Computed values

formula; space group; case; method; remark; minimum Cu/Er site-exchange energy [eV]
Cu3Er3Sb4; I-43d; elements: Cu and Er; DFT-r2SCAN; another defect is cheaper; 6.26